DFT results

transition-state theory with Eckart tunneling on PW6B95-D3(BJ)//ωB97X-D3(BJ) gives the gas-phase reaction GeH3OH + H2O → GeH2(OH)2 + H2 (remark: the same calculation in ωB97M-V missed its lab check on rates) a log₁₀ of the rate coefficient in cm³ molecule⁻¹ s⁻¹ at 100 °C in the high-pressure limit of -35.6, a log₁₀ of the rate coefficient in cm³ molecule⁻¹ s⁻¹ at 200 °C in the high-pressure limit of -31.0, a log₁₀ of the rate coefficient in cm³ molecule⁻¹ s⁻¹ at 300 °C in the high-pressure limit of -27.9 and a log₁₀ of the rate coefficient in cm³ molecule⁻¹ s⁻¹ at 400 °C in the high-pressure limit of -25.7.

LAK on r2SCAN geometries gives a Zn atom (with a share of the trapped electrons; neighbours O at 2.00, 2.04 and 2.13 Å; nearest metal Ga at 2.60 Å; 1.6 Å from the defect) at an O vacancy (charge 0; the missing O was bonded to 1 Ga and 2 Zn; nearest metals Ga at 1.5 Å, Zn at 1.6 Å, Zn at 2.5 Å, Ga at 3.2 Å and Ga at 3.5 Å) in amorphous Ga-Zn oxide (Ga:Zn = 5:1) (remark: such values missed their lab check; a learned potential made the glass) a zinc-67 quadrupolar coupling C_Q of -13.8 MHz and an electric field gradient asymmetry parameter of 0.77.

PBEsol gives adsorbed Br* on the (111) facet of Cu in Fm-3m, #225 (unreconstructed stepped (557) surface with 12.4 Å wide terraces and close-packed A-type steps ({100}-type microfacets), one Br every 7.6 Å along the step direction) (remark: the same calculation in r2SCAN+rVV10 missed its lab check) an E_terrace − E_step (total energies at the most stable site of each kind, positive if the step is preferred) of 0.27 eV, a change in step line energy upon Br segregation from the terrace to the step edge of -35 meV/Å, a log10 enrichment factor of the preferred step site over the preferred terrace site from dilute-limit Boltzmann statistics at 25 °C of 4.5, a log10 enrichment factor of the preferred step site over the preferred terrace site from dilute-limit Boltzmann statistics at 200 °C of 2.8 and a log10 enrichment factor of the preferred step site over the preferred terrace site from dilute-limit Boltzmann statistics at 400 °C of 2.0.

rev-vdW-DF2//r2SCAN+rVV10 gives the reaction O-H* + VO(OiPr)3 → O-VO(OiPr)2* + iPrOH (first ligand exchange) on hydroxylated α-Al2O3(0001) surface (15.3 bridging OH nm⁻²) (in-plane supercell area 1.37 nm²) (remark: r2SCAN+rVV10 missed its lab check on barriers) a ΔE‡ (from the adsorbed state) of 0.98 eV, an apparent barrier referenced to separated reactants of -0.35 eV, an energy barrier of the reverse surface reaction, from adsorbed products of 0.38 eV and an overall reaction barrier, maximum energy rise from any state to a subsequent state, including product desorption of 0.98 eV.

HSE06 on r2SCAN geometries predicts that an O atom (bonded to 1 In and 2 Ga; 3.23 Å from the defect) at interstitial H (charge -1; as H on metal; nearest metals In at 1.8 Å, In at 2.1 Å, In at 3.1 Å, Ga at 3.3 Å and Ga at 3.3 Å) in amorphous indium gallium oxide with an atomic In:Ga ratio of 1:1 (remark: such values missed their lab check; a learned potential made the glass; usually not the lowest form at this charge; includes a lasting rearrangement of the glass) has a C_Q(¹⁷O) of 5.39 MHz.

r2SCAN with half a core hole predicts that an O atom (neighbours Zn at 1.93 Å (which has 4 O), Zn at 1.96 Å (4 O), Zn at 1.99 Å (5 O), Zn at 2.10 Å (5 O)) in amorphous gallium zinc oxide with an atomic Ga:Zn ratio of 1:5 (no defects, quench #3, broadening = 1 eV, energy calibrated to expt. ZnO peak) (remark: not checked against measurements; a learned potential made the glass) has a σ_peak (O K-edge absorption, 1st of 3 peaks) of 1.02 Mb, an absolute height of the 2nd of 3 peaks in the oxygen K-edge absorption spectrum of 1.02 Mb and an O K-edge absorption cross section at the 3rd of 3 peaks of 0.53 Mb.

HSE06-D3(BJ)//r2SCAN+rVV10 gives the reaction SnH3* + H* → SnH2* + H2(g) (elimination from an adsorbed fragment; the group's H leaves with the other site's H) at the two atoms of one dimer (Si-SnH3 and Si-H) on 2×1-reconstructed Si(001) with all other surface sites terminated by H (A_cell = 2.36 nm²) (remark: not checked against measurements; a state may be no true minimum; the path's product lies well above the lowest) a reverse energy barrier from the product state before desorption of 0.07 eV.

r2SCAN gives interstitial I in TiSi in Pnma (I takes a site of Si and pushes that atom out, under 1 bar of I2, if no compound forms) (remark: not checked against measurements; the lowest interstitial has a host atom off its site, which may take a high barrier to reach; in the undisturbed crystal it would dissolve less, bind to vacancies much more strongly and perhaps move faster; the small cell strains the interstitial, raising its energy) a log₁₀ ceq (dissolved I atoms per host atom, T = 100 °C) of -117.3, a log₁₀ ceq (dissolved I atoms per host atom, T = 400 °C) of -67.2 and a log₁₀ ceq (dissolved I atoms per host atom, T = 800 °C) of -43.9.

r2SCAN ΔSCF on HSE06 geometries predicts that a Si atom (bonded to 4 Si at 2.35 to 2.37 Å; 4.1 Å from the defect's centre; 8.6 Å into the Si from the interface) at interstitial H (charge +1; 7.8 Å into the Si from the interface) in a stack of Al2O3 layer on the (001) surface of silicon (remark: atoms' shifts narrowly missed their lab check; one small model of the interface; the frozen core made Si's shifts 12% too large in test molecules) has a ΔEB(Si 2p) relative to the same atom in the defect-free system of 0.36 eV.

r2SCAN gives vacancy-assisted Pt migration in CW in P-6m2, #187 (occupying the C lattice site, associated with a missing C atom) (remark: this method missed its lab check; an upper bound) an activation energy of diffusion at a fixed vacancy concentration of 3.07 eV.

r2SCAN molecular dynamics gives the recoil ejection of HfF(OH) from the surface of amorphous HfO2 with 6.7 OH per nm², then modified (added HF: 1.7 per nm²) (kick along the outward normal to the group HfF(OH) as a whole, which has 4 Hf-O bonds to the surface and whose Hf lies 2.06 Å below the highest atom, 1.19 nm² cell at 0 K, one trajectory after a recoil of 10.69 eV) (remark: may be off, as the trajectory didn't conserve energy well; a learned potential made the glass) a potential energy gain after 17.8 fs of 1.64 eV, a potential energy gain after 37.3 fs of 4.02 eV, a potential energy gain after 64.3 fs of 5.79 eV, a potential energy gain after 106.3 fs of 7.60 eV, a potential energy gain after 155.8 fs of 8.18 eV and a potential energy gain after 210.41 fs of 6.98 eV.

r2SCAN+rVV10 gives monoclinic (P21/c) HfO2 with Y on 12.5% of the cation sites and W on 6.25% of the cation sites (stress-free, one quasi-random Hf26Y4W2O64 cell) a lattice parameter β of the monoclinic cell of 99.1 ° and a cell volume per cation of 34.71 Å³.

RPBE//r2SCAN+rVV10 gives the etch reaction GaF3(s) + 2 CF3COOH(g) → GaF(CF3COO)2(g) + 2 HF(g) of solid GaF3 in R-3c (remark: only r2SCAN+rVV10 has a lab check's verdict) a total reaction energy per atom removed of 1.07 eV.

optB88-vdW on rev-vdW-DF2 geometries gives an ordered monolayer of the phosphonic acid C6H7O3P (R-PO(OH)2 → RPO3H* + ½ H2, R = phenyl) on bare CoSi2(111), ending in a Si-Co-Si trilayer (packing density 4.1 molecules/nm², 2 per supercell) (remark: not checked against measurements; noisy by about 0.05 eV) a work function of the bare surface of 5.32 eV.

LAK on r2SCAN geometries predicts that a Ga atom (with a share of the trapped electrons; neighbours O at 1.82, 1.88 and 1.90 Å; nearest metal In at 2.58 Å; 1.65 Å from the defect) at an O vacancy with one H 3.6 Å away (charge -1; as H on metal; the missing O was bonded to 1 In and 2 Ga; the metals nearest to the vacant site are In at 1.5 Å, Ga at 1.7 Å, In at 2.5 Å, Ga at 3.0 Å and Ga at 3.3 Å) in amorphous indium gallium oxide with an atomic In:Ga ratio of 1:2 (remark: such values missed their lab check; a learned potential made the glass; metals trap two of the electrons, and in HSE06 such forms are almost never as stable as charge +1) has a nuclear quadrupole coupling constant C_Q of ⁷¹Ga of -23.7 MHz and an electric field gradient asymmetry parameter of 0.28.

r2SCAN predicts that a Ni substitutional on Ir in IrSi in Pnma, #62 (remark: not checked against measurements) has a defect formation energy of dissolved Ni, chemical potentials fixed by bulk Ni and bulk Ir of 0.18 eV.